Calculated properties

When NaAl₂TaN₄ (No. 166) is calculated with DFT (r2SCAN), the ΔEf is -1.25 eV per atom.